Simulation summary

Cs4RbAuO2Se in P4/mmm / SevenNet-l3i5 (machine-learned potential) / bulk modulus 20 GPa
orthorhombic SrTaNO$_{2}$ in Pmc2$_{1}$, No. 26, ε_[010] = -2%, uniaxial / HSE06 / distance from Ta to its farthest first-shell neighbor 2.206 angstrom / mean ε$_{trans}$ 0.467 %
CaAs in P63/mmc, started as NiAs type / MS-PBEl / formation energy per atom -0.79 eV atom⁻¹
cubic LaB$_{6}$ in Pm$\bar{3}$m, No. 221, at the lattice parameters of CaB$_{6}$ / PBEsol / calculated band gap 0.00 eV
BaHgAsF in P4/nmm, at 3 GPa / LDA / calculated band gap 0.00 eV
tetragonal HfAlPd$_{6}$ in P4/mmm, No. 123 / r2SCAN / electronic density of states near the Fermi level (within about 0.4 eV) 0.455 states/eV per atom
Hf8Co3Cu in C222 / r2SCAN / electronic density of states near the Fermi level (within about 0.4 eV) 0.995 states/eV per atom
hexagonal Zr$_{3}$Pt$_{3}$Ge$_{2}$Si in P$\bar{6}$2m, No. 189 / HSE06 / calculated band gap 0.00 eV
Co2PdSiO4 in Fmm2 / HSE06 / max. atomic spin moment m$_{s}$ 2.641 μ_B
tetragonal ScNbMnFe in P4$_{2}$/mmc, No. 131, +4.5% (001) biaxial strain, out-of-plane dimension fixed / r2SCAN / calculated band gap 0.00 eV
Sr2Lu2O5 in P4/mmm / WC (remark: doubtful) / hole eff. mass (directional harmonic avg.) 1.553 mₑ
orthorhombic Mn$_{2}$IrCo$_{2}$CuAl$_{2}$ in Fmm2, No. 42 / PBEsol / electronic density of states near the Fermi level (within about 0.4 eV) 0.539 states/eV per atom / spin polarisation in the vicinity of the Fermi level 23.37 % / max. atomic spin moment m$_{s}$ 3.031 μ_B / total energy with respect to the P$\bar{4}$m2 configuration with 100% unlike-atom pairs -10.70 meV/atom